Computed values

1. Ir(hfac)(CO)2 adsorbed on Ir(111) precovered with 7.4 Si per nm², 1.61 nm² cell, hfac: hexafluoroacetylacetonate: rev-vdW-DF2 (remark: the surface itself rearranges) net Bader charge on the adsorbate -2.58 e, work function change on adsorption 0.07 eV, highest harmonic wavenumber of the adsorbate 2954 cm-1
2. InAs (F-43m) with Hg on 6.25% of the In sites (1.1×10²¹ cm⁻³), periodic array of neutral dopants, at the undoped r2SCAN+rVV10 lattice, no spin-orbit coupling: LAK on r2SCAN geometries (remark: not checked against measurements) shift of the valence band edge on doping (aligned at the host's cores) 0.185 eV, spectral weight kept by the valence band edge 93 %, share of the valence band edge on Hg 5.7 %, shift of the conduction band edge on doping (aligned at the host's cores) 0.044 eV, spectral weight kept by the conduction band edge 100 %, share of the conduction band edge on Hg 3.0 %
3. wurtzite AlN (P6$_{3}$mc), nearest-neighbor O$_\text{N}$–Ti$_\text{Al}$ pair, charge 0, spin 1, about Cs symmetry, nucleus: Al with 4 N at 1.85 to 1.90 Å, 3.19 Å from the atom with the most spin: HSE06 hybrid DFT (remark: the isotropic part lacks core polarization) principal ²⁷Al hyperfine value (smallest in size) 2.68 MHz, principal ²⁷Al hyperfine value (middle in size) 3.77 MHz, principal ²⁷Al hyperfine value (largest in size) 4.00 MHz
4. amorphous Ga-Zn oxide (Ga:Zn = 2:1), O atom (bonded to 2 Ga and 1 Zn; 3.98 Å from the defect) at interstitial H (charge -1; as a hydroxyl; nearest metals Ga at 2.4 Å, Zn at 2.5 Å, Zn at 3.1 Å, Ga at 3.1 Å and Zn at 3.2 Å): LAK on r2SCAN geometries (remark: such values missed their lab check; a learned potential made the glass; it may ionize in a larger cell; metals trap two of the electrons) quadrupole coupling C_Q of ¹⁷O 4.70 MHz
5. substitutional Hf on the Mo site near the interface of amorphous HfO$_{2}$ on monolayer MoS$_{2}$, 3.0 Å into the monolayer MoS2 from interface 2, at a site bonded to 6 S: HSE06+D3(BJ) (remark: one site in one model) transition level above valence band of monolayer MoS2 (-1/-2) 1.16 eV, transition level below conduction band of monolayer MoS2 (-1/-2) 0.96 eV, transition level above valence band of amorphous HfO2 (-1/-2) 2.08 eV, transition level below conduction band of amorphous HfO2 (-1/-2) 3.48 eV
6. Cl at the Σ9 (221)[1$\bar{1}$0] symmetric tilt grain boundary in bcc W, substituting for W, 1.11 solute atoms per nm²: PBEsol + SOC + Landauer transport (remark: the same calculation in r2SCAN missed its lab check on pure metals' clean boundaries; may not be converged) specific resistance added to the clean boundary's 0.080 fΩ m², specific resistance 2.02 fΩ m², mean electron reflection probability 61.1 %, Landauer conductance per area 0.3027 ×10¹⁵ S/m²
7. amorphous oxide of In and Zn in the atomic ratio 5:1, O atom (bonded to 3 In and 1 Zn; 2.93 Å from the defect) at an O vacancy holding two H (charge +2; as one H on metal and a hydroxyl; the missing O was bonded to 2 In and 1 Zn; nearest metals Zn at 1.9 Å, In at 2.3 Å, In at 2.5 Å, Zn at 2.7 Å and In at 3.4 Å): r2SCAN meta-GGA (remark: such values missed their lab check; a learned potential made the glass) quadrupole coupling C_Q of ¹⁷O 4.80 MHz, field-gradient asymmetry η 0.47
8. initially clean Au(100) after adsorption of 17.8 Cl atoms per nm², reaction 1/2 Cl2(g) → Cl(surface), 1.34 nm² cell: r2SCAN+rVV10 (remark: this method missed its lab check; a lower structure may exist; a rebuilt layer, which a real surface needn't reach) mean reaction energy (from zero up to this coverage) -0.82 eV, mean reaction energy (from 11.9 per nm² up to this coverage) -0.44 eV
9. amorphous In-Ga-Zn oxide (In:Ga:Zn = 1:1:2), O atom (bonded to 1 Ga and 3 Zn at 1.88 to 2.13 Å), defect-free, quenched sample 8: LAK on r2SCAN geometries (remark: such values missed their lab check; a learned potential made the glass) quadrupole coupling C_Q of ¹⁷O -1.94 MHz
10. orthorhombic TiSi (Pnma), I bound to the Ti vacancy: RPBE on rescaled r2SCAN geometries (remark: not checked against measurements; the lowest interstitial has a host atom off its site, which may take a high barrier to reach; in the undisturbed crystal it would dissolve less, bind to vacancies much more strongly and perhaps move faster; the small cell strains the interstitial, raising its energy) log10 of the vacancies per host atom needed to trap half of the I (100 °C) -68.4, log10 of the vacancies per host atom needed to trap half of the I (400 °C) -37.8, log10 of the vacancies per host atom needed to trap half of the I (800 °C) -23.6
11. Hf-O bond breaking in the cluster Hf(OH)$_{3}$-OZr(OH)$_{3}$, modelling doped or mixed HfO$_{2}$, by H$_{2}$O$_{2}$ in aqueous solution, the O-O bond of H$_{2}$O$_{2}$ kept intact, 3 further explicit waters, etchant at 1 mol/L, a path on which the metal first binds the new group: PBE0-D3(BJ)/SMD//B3LYP-D4 (remark: this method missed its lab check; the change with temperature is unreliable; the metal has fewer neighbors than in many solids, so may react far more easily than its film; the metal may hold too few waters; ωB97M-V's barriers on metals are below measured ones; forms with a further bridge, which can be much lower, were left out) log10 of the Eyring rate per bond in s⁻¹ (80 °C, 1 mol/L of etchant) 5.7
12. polar orthorhombic (Pca21) HfO$_{2}$ with Be on 3.12% of the cation sites and compensating vacancies on 1.56% of the O sites, clamped to the polar phase's (111) plane at 0% biaxial strain, in its own lowest orientation, one quasi-random Hf31BeO63 cell: r2SCAN+rVV10 (remark: not checked against measurements) shortest edge of the pseudocubic cell 5.025 Å, middle edge of the pseudocubic cell 5.030 Å, longest edge of the pseudocubic cell 5.238 Å
13. rhombohedral AlLaO$_{3}$, H$_\text{i}$ defect, charge -1, Ci symmetry, local vibrational mode: the highest of 3: HSE06 at r2SCAN's lattice harmonic wavenumber (80-site cell, one k-point) 2087 cm-1
14. HfO2/SiO2 on Si0.75Ge0.25(001) strained to Si, Si atom (bonded to 1 O at 1.63 Å, 1 S at 1.99 Å and 2 Ge at 2.45 to 2.46 Å; bonded to the added S; 0.1 Å into the Si0.75Ge0.25 from the Si0.75Ge0.25/SiO2 interface at the channel's lower face) at a Si dangling bond (backed by two Ge and one O) with added S (charge 0; spin moment 1 μB; 0.8 Å into the amorphous SiO2 from the Si0.75Ge0.25/SiO2 interface at the channel's lower face) in a stack: PBEsol ΔSCF on HSE06 geometries (remark: atoms' shifts narrowly missed their lab check; one small model of the interface; the alloy is an ordered stand-in; includes a move of the unpaired electrons, which photoemission may not show; the frozen core made Si's shifts 12% too large in test molecules) final-state (screening) part of the Si 2p shift (relative to the mean line inside the Si0.75Ge0.25 without the defect) 0.13 eV
15. interstitially incorporated Ti in amorphous Si$_{2}$N$_{2}$O, charge +1, mean over cells: r2SCAN meta-GGA (remark: a learned potential made the glass; the guest binds to a flaw of the glass in some cells) net spin moment (at the start of migration) 1 μB, distance from Ti to its nearest atom (at the start of migration) 1.82 Å, strain energy of the glass (at the start of migration) 6.19 eV
16. amorphous oxide of In and Ga in the atomic ratio 1:5, O atom (bonded to 3 Ga; 2.76 Å from the defect) at an O vacancy holding one H (charge -1; as H on metal; the missing O was bonded to 3 Ga; nearest metals Ga at 2.0 Å, Ga at 2.2 Å, Ga at 2.2 Å, Ga at 3.4 Å and In at 3.5 Å): HSE06 on r2SCAN geometries (remark: such values missed their lab check; a learned potential made the glass; it may ionize in a larger cell; metals trap two of the electrons, and in HSE06 such forms are almost never as stable as charge +1) quadrupole coupling C_Q of ¹⁷O 4.87 MHz